Computed values

r2SCAN meta-GGA run on Fe4Ni3Rh (Pmma, no. 51), iridium replacing rhodium (IrRh), substitution level 1/4 finished: cell length a = 8.382 Å, cell length b = 5.190 Å, cell parameter along the c axis = 4.351 Å, per-atom volume change ΔV/V0 = 0.100 %